Simulation summary

Task: estimate the BEEF-vdW result for Ga at the Zn position (Ga(Zn)) in Zr3Pd3Zn2Al in #8 (substituted fraction x = 1/12) (remark: doubtful: it includes the strain energy of another functional's geometry).
Answer: energy of substitution -0.5 eV

Q: What does r²SCAN+SOC give for Zr2N(001) surface in #141 (11.9 Å thick)?
A: The γ_surf is 1.8 J m⁻².